Computed values

crystal  symmetry  method  calculated band gap [eV]
Li$_{6}$Ce$_{2}$UN$_{6}$  #162  HSE06  0.00
TlPH$_{2}$Se$_{2}$  #12  r2SCAN+rVV10  1.87
LaAcIn$_{2}$Se$_{4}$  #10  HSE06  1.51
CaCu$_{4}$P$_{2}$  #136  HSE06  0.00